We ran hybrid DFT (HSE06) on an O vacancy with 2 N in place of 2 O beside it near the interface of amorphous Al2O3 on amorphous InGaZnO4 (0.2 Å into the amorphous InGaZnO4 from interface 1) (remark: one site in one model; involves a charge at which two N have bonded as N2 or its anion; the defect moves or rebonds away from this site) and found that its maximum on-site spin moment from Hirshfeld partitioning, on N, charge state +3 is 0.59 Bohr magnetons.